- AlTaPt2 (Pmm2): optB88-vdW (remark: doubtful: it includes the strain energy of another functional's geometry) E_f -0.73 eV per atom
- Sr2HgMoO6 (I4/m): r2SCAN meta-GGA E_f -2.25 eV per atom